When the aqueous conversion of [Y(C2O4)(H2O)7]⁺ (tricapped trigonal prismatic, singlet, ligand bound by 2 carboxyl O) to [Y(C2O4)(H2O)5]⁺ (capped trigonal prismatic, singlet, ligand bound by 2 carboxyl O) (balanced by liquid water; ligand, in any protonation state: oxalate) is calculated with PBE0-D3(BJ)/SMD//B3LYP-D4 with no outer waters (remark: not checked against measurements), the standard Gibbs energy change at 25 °C is -24.0 kJ/mol.
When the gas-phase ion-pair formation e⁻ + AlOCl2 → AlCl2⁺ + O⁻ + e⁻ is calculated with B2GP-PLYP-D3(BJ)//ωB97X-D3(BJ) (remark: not checked against measurements), the thermochemical threshold energy at 0 K is 10.93 eV.
When the reaction Al(CH3)2* + MoCl4* → Al(CH3)2Cl* + MoCl3* on Mo(110) is calculated with rev-vdW-DF2 (remark: this method puts whole depositions too far uphill), the reaction energy (each species adsorbed separately) is 0.66 eV.
We ran CCSD(T) with measured sublimation enthalpies and rev-vdW-DF2's formation energy of the solid on the reaction Ni(dmap)2(g) + 2/3 Si3H8(g) → NiSi2(s) + CH3N(CH3)CH2C(CH3)O(g) + CH3CHCH2(g) + CH3NCH2(g) + 8/3 H2(g) + H2O(g) (dmap: 1-dimethylamino-2-propoxide) and found that its reaction enthalpy at 298 K is 0.02 eV.
When Sr(C5Me5)2 adsorbed on hydroxylated α-Al2O3(0001), with 15.3 bridging OH per nm² (non-dissociative adsorption, θ = 0.73 nm⁻²) is calculated with r²SCAN+rVV10, the net Bader charge on the adsorbate is 0.02 e and the vacuum level shift on adsorption is -0.06 eV.
When the aqueous oxidation of the Ge-H bond of Ge(GeH3)2(SiH3)-H (a cluster model of SiGe) by H2O2 (3 further explicit waters, etchant at 1 mol/L, one-step oxidation) is calculated with PBE0-D3(BJ)/SMD//B3LYP-D4 (remark: this method missed its lab check; the change with temperature is unreliable; B3LYP-D4 and ωB97M-V disagree, so the saddle may be misplaced; ωB97M-V's barriers for Ge and SiGe are far above those from measured etch rates), the log10 of the Eyring rate per bond in s⁻¹ (80 °C, 1 mol/L of etchant) is -6.4.
We ran HSE06 (partly with r²SCAN force constants) + T-matrix and Boltzmann transport on the P$_{\mathrm{i}}$ defect in zinc-blende GeSi (ordered cell, defect charge +1, defect density 1e20 cm⁻³, scattering by free carriers not included) (remark: the same calculation in r2SCAN missed its lab check on dopants that give free carriers; from a small supercell, whose images affect the defect strongly; the real, disordered material conducts heat much less well; rough, as an atom is too loosely held to be harmonic) and found that its mean phonon-defect scattering rate (0.5 THz) is 0.011 ns⁻¹, its mean phonon-defect scattering rate (1 THz) is 0.29 ns⁻¹, its mean phonon-defect scattering rate (1.5 THz) is 1.1 ns⁻¹, its mean phonon-defect scattering rate (2 THz) is 6.5 ns⁻¹, its mean phonon-defect scattering rate (3 THz) is 65 ns⁻¹ and its mean phonon-defect scattering rate (4 THz) is 110 ns⁻¹.
When CH4 adsorbed on Al/Ni-terminated NiAl(110) precovered with 12.8 Al per nm² (0.94 nm² cell) is calculated with RPBE//rev-vdW-DF2 (remark: the same calculation in rev-vdW-DF2 missed its lab check on clean surfaces), the adsorption energy (negative if bound) is 0.04 eV and the change in adsorption energy from the clean surface (positive if weaker) is -0.01 eV.
When a Zn atom (neighbours O at 1.95, 2.01, 2.04 and 2.47 Å; H at 1.70 Å; nearest metal Zn at 3.01 Å; 1.7 Å from the defect) at an O vacancy holding one H (charge +1; as H on metal; the missing O was bonded to 2 In and 2 Zn; nearest metals Zn at 1.7 Å, Zn at 2.0 Å, In at 2.1 Å, In at 3.0 Å and In at 3.5 Å) in a-InGaZnO$_{4}$ (cooling rate 270 K/ps) is calculated with r²SCAN (remark: such values missed their lab check; a learned potential made the glass), the quadrupole coupling C_Q of ⁶⁷Zn is 11.2 MHz and the field-gradient asymmetry η is 0.71.
We ran scalar-relativistic Hartree-Fock on an isolated neutral Be–Ba atom pair (lowest state identified, atoms colliding head-on, vs. initial relative kinetic energy) (remark: not checked against measurements) and found that its distance of closest approach (at 1000 eV) is 0.3858 Å and its distance of closest approach (at 3000 eV) is 0.239 Å.
When the elementary step IrF$_{6}$* → IrF$_{5}$* + F* on Si-covered Ir(111) with 7.8 preadsorbed Si atoms per nm² (surface cell area 1.03 nm²) is calculated with r²SCAN+rVV10//rev-vdW-DF2 (remark: the same calculation in rev-vdW-DF2 missed its lab check on clean surfaces' barriers; the surface itself rearranges; further bonds break past the saddle), the energy of the transition state relative to the gas-phase reactant is -5.12 eV.
We ran GGA-PBEsol on Ag_4/AlN(10$\bar{1}$0) (clean surface) (lowest total energy among the structures sampled, no cluster-surface reaction) (remark: the same calculation in r2SCAN+rVV10 missed its lab check) and found that its binding energy per atom against isolated adatoms (positive if bound) is 0.78 eV, its energy to detach one atom as an isolated adatom is 1.14 eV, its energy per atom relative to the bulk metal is 0.73 eV, its binding energy per atom against free atoms (positive if bound) is 2.36 eV and its energy to split into adsorbed clusters of 2 and 2 atoms is 0.37 eV.
We ran r²SCAN-D4/SMD//B3LYP-D4 with 12 explicit outer waters on the aqueous half-reaction [Pt(OH)3(H2O)3]⁺ + 2 H⁺ + 2 e⁻ ⇌ [Pt(OH)(H2O)3]⁺ + 2 H2O (remark: the method's mean absolute error on like measurements is 0.30 V) and found that its standard reduction potential vs SHE is 0.67 V.
When the reaction Sn (adatom) + Sb (top layer) → Sn (top layer) + Sb (adatom) (incorporation of an adatom) on clean Si(001)-2×1, with its top layer of Sb (2.36 nm² supercell) is calculated with r²SCAN+rVV10 (remark: includes a rearrangement of the surface; its k-points omit Γ, so the gap may be too wide), the highest occupied level of the slab (with Sn as an adatom, relative to vacuum) is -5.12 eV, the lowest unoccupied level of the slab (with Sn as an adatom, relative to vacuum) is -4.13 eV, the highest occupied level of the slab (with Sn in the top layer, and the Sb atom that it displaced as an adatom nearby, relative to vacuum) is -5.19 eV and the lowest unoccupied level of the slab (with Sn in the top layer, and the Sb atom that it displaced as an adatom nearby, relative to vacuum) is -4.32 eV.
When a Ga atom (bonded to 4 O; 2.52 Å from the defect) at interstitial H (charge -1; as a hydroxyl; nearest metals Ga at 2.5 Å, In at 2.6 Å, Ga at 2.7 Å, Ga at 3.0 Å and Ga at 3.1 Å) in amorphous In-Ga-O with In:Ga = 1:5 is calculated with HSE06 on r²SCAN geometries (remark: such values missed their lab check; a learned potential made the glass; metals trap two of the electrons, and in HSE06 such forms are almost never as stable as charge +1), the quadrupole coupling C_Q of ⁷¹Ga is -23.0 MHz.
We ran r²SCAN+rVV10 on wurtzite ZnO with In on 12.5% of the cation sites and compensating vacancies on 6.25% of the cation sites (stress-free, one quasi-random Zn39In6O48 cell) (remark: the same calculation in HSE06 missed its lab check) and found that its theoretical band gap (counting any defect levels) is 0.97 eV.
When TiO$_{2}$ in the rutile structure with Ga on 2 of the Ti sites and 1 O site left vacant in 8 formula units (+2% biaxially strained (110) film, most favorable arrangement found, P1 structure, a ≤ b in the ideal rutile setting, single-domain fixed-strain response at 0 K) is calculated with GGA-PBEsol (remark: the same calculation in r2SCAN+rVV10 missed its lab check; for one orientation of the dopants; the cell is polar, so this may be a frozen ferroelectric's response; undoped rutile TiO2 comes out much too soft), the permittivity between fields of ±1 MV/cm (normal to the film) is 57.9, the polarization induced by 1 MV/cm (normal to the film, in the stiffer sense) is 4.94 μC/cm² and the energy density stored at 1 MV/cm (normal to the film, in the stiffer sense) is 2.42 J/cm³.
We ran transition-state theory on rev-vdW-DF2//r²SCAN+rVV10 on the reaction [C4H9S]* + Ru(PhEt)(Et-chd) → [C4H9S]Ru(PhEt)* + Et-chd (Ru(PhEt)(Et-chd) = (1-ethyl-1,4-cyclohexadiene)(ethylbenzene)ruthenium) at a full inhibitor layer of butanethiol (bound by BuSH → C4H9S* + ½ H2; 5.6 per nm²) on bare TiN(100) (1.78 nm² cell, gas at 10 Pa) (remark: not checked against measurements; from a constrained structure, not a true saddle; its electronic state is in doubt; the reference layer relaxed to a lower form; with estimated vibrations) and found that its Arrhenius activation energy of the reaction from the adsorbed state (250 °C) is 6.86 eV, its log10 of the rate constant of the reaction from the adsorbed state in s⁻¹ (250 °C) is -52.2 and its log10 of the reaction probability per collision (250 °C) is -67.8.
When the reaction Si-N + H2O → Si-OH + H-N of one molecule with one Si-N bond in a-Si$_{4}$O$_{5}$N$_{2}$ (one representative 1.73 Å bond, attacked Si coordinated by 2 O and 2 N, leaving N by 3 Si at 107° and 129° to that bond) is calculated with r²SCAN+rVV10 (remark: barely checked against measurements; a learned potential made the glass; probably about 0.2 eV too low, to judge by coupled cluster on molecules; the attacked bond doesn't fully break), the transition-state energy (relative to the free gas and the empty glass) is 1.25 eV.
When the gas-phase dissociative electron attachment e⁻ + Cr(acac) → Cr + acac⁻ (acac: acetylacetonato) is calculated with PBE0-D3(BJ)//ωB97X-D3(BJ) (remark: not checked against measurements), the thermochemical threshold energy at 0 K is 0.62 eV.
When one impact of a neutral 15 eV Ar atom on rearranged form of amorphous SiO2 with F (incident along the normal, aimed at a point 0.1 Å from the middle of the widest gap between the top atoms, on a line that passes 1.84 Å from F 0.5 Å below the top and 1.56 Å from O 1.2 Å below the top, slab at 0 K, at the moment of the greatest force on the projectile) is calculated with PBEsol on r²SCAN geometries (remark: not checked against measurements; one trajectory, not a mean; a learned potential made the glass), the potential energy (relative to the slab at rest and the projectile far away) is 7.24 eV.
When the extrinsic stacking fault on (111) in BN [F-43m] is calculated with LDA on r²SCAN geometries (remark: not checked against measurements), the fault energy is 169 mJ/m².
When wurtzite GaN with 8.33% Be and 8.33% Ti on the cation sublattice (zero stress, one Ga$_{40}$Be$_{4}$Ti$_{4}$N$_{48}$ special quasirandom structure (SQS)) is calculated with GGA-PBEsol (remark: not checked against measurements), the static permittivity perpendicular to c (at fixed strain) is 11.03 and the static permittivity along c (at fixed strain) is 12.97.
We ran ωB97M-V//ωB97X-D3(BJ) on the gas-phase dissociative electron attachment e⁻ + Cr(acac)2 → Cr(acac)⁻ + acac (acac: acetylacetonato) (remark: not checked against measurements) and found that its thermochemical threshold energy at 0 K is 4.94 eV.
We ran rev-vdW-DF2 on the CH$_{3}$N(C)CH* fragmentation step giving CH$_{3}$NC* + CH* on an Co(0001) slab and found that its N-C distance in the transition state (breaking bond) is 1.85 Å, its magnitude of the transition state's imaginary frequency (rigid slab) is 453 cm-1, its net Bader charge on the adsorbate in the transition state is -0.85 e and its zero-point correction to the forward barrier is -0.08 eV.
We ran optB88-vdW//rev-vdW-DF2 on the reaction Si2* → 2 Si* on Al/Sc-terminated Al3Sc(111) (remark: the same calculation in rev-vdW-DF2 missed its lab check; the saddle has no imaginary mode on a rigid slab; the barrier may be too low, as DFT didn't follow the whole path) and found that its activation barrier from the adsorbed reactant is 0.15 eV.
We ran rev-vdW-DF2//r²SCAN+rVV10 on the reaction Al(CH3)3(g) → Al(CH3)2* + CH3* (dissociative adsorption) at two bonded surface atoms (bare Ge and bare Ge) on otherwise H-covered Ge(110) (1.36 nm² cell) (remark: r2SCAN+rVV10 missed its lab check on barriers; the saddle may be that of another motion) and found that its activation barrier (from the adsorbed state) is 0.09 eV, its transition-state energy (relative to the separated reactants) is -0.49 eV, its reverse barrier is 1.03 eV and its overall barrier (largest rise from any state to a later one) is 0.09 eV.
When the gas-phase dissociative electron attachment e⁻ + Hdmpd → (CH3)2CCHC(CH2)2 + H⁻ (parent molecule: 2,4-dimethyl-1,3-pentadiene) is calculated with r²SCAN-D4//ωB97X-D3(BJ) (remark: not checked against measurements), the thermochemical threshold energy at 0 K is 2.83 eV.
When the oxidative attack of aqueous HO$_{2}$⁻ on the Si–Ge bond of the SiH$_{2}$(OH)–Ge(SiH$_{3}$)$_{3}$ cluster model of SiGe (3 additional explicit water molecules, 1 M etchant, stepwise oxidation) is calculated with PBE0-D3(BJ)/SMD//B3LYP-D4 (remark: this method missed its lab check; the change with temperature is unreliable; ωB97M-V's barriers for Ge and SiGe are far above those from measured etch rates), the log10 of the Eyring rate per bond in s⁻¹ (80 °C, 1 mol/L of etchant) is 6.7.
When the W$_{\mathrm{i}}$ defect in 4H-SiC (net spin moment: 1 μB for charge +1, 0 μB for charge 0) is calculated with HSE06 + one-dimensional multiphonon theory (remark: other routes probably dominate; such values missed their lab check badly, and real capture can be far faster), the direct multiphonon capture cross-section at 300 K (electron capture at charge +1) is 1.6e-18 cm², the direct multiphonon capture cross-section at 150 K (electron capture at charge +1) is 1.6e-18 cm², the direct multiphonon capture cross-section at 450 K (electron capture at charge +1) is 2.2e-18 cm², the direct multiphonon capture coefficient at 300 K (electron capture at charge +1) is 3.1e-11 cm³/s and the activation energy of the capture cross-section near 300 K (electron capture at charge +1) is 0.01 eV.
When the reaction Mg(acnac)* + Hacnac(g) → Mg(acnac)2* + H* (on O) (acnac = 4-iminopent-2-en-2-olate) at a top Mg atom (originally bonded to 5 O) on bare MgO(100) (1.41 nm² cell) is calculated with rev-vdW-DF2//r²SCAN+rVV10 (remark: not checked against measurements), the reaction energy of the ligand's uptake is -1.05 eV.
When polar orthorhombic (Pca21) ZrO2 with Ce on 6.25% of the cation sites ((001) film at -1% biaxial strain, one quasi-random Zr30Ce2O64 cell, single domain, axis 1 the long one and 3 along the polarization as counted from fluorite) is calculated with LDA (remark: not checked against measurements), the piezoelectric constant e33 is -1.61 C/m², the piezoelectric constant e31 is -0.77 C/m², the piezoelectric constant e32 is -1.76 C/m², the piezoelectric constant e15 is -0.03 C/m² and the piezoelectric constant e24 is 0.86 C/m².